compound & space group & system & method & result \\
\hline
CaYSeS & #160 & - & LDA & density of states within about 0.2 eV of the Fermi energy 0.360 states/eV per atom; average Fermi velocity 6.124 10⁵ m/s \\
CoGa$_{2}$(1 0 0) slab & #139 & 7.9 Å thick & PBEsol & density of states within about 0.2 eV of the Fermi energy 0.695 states/eV per atom \\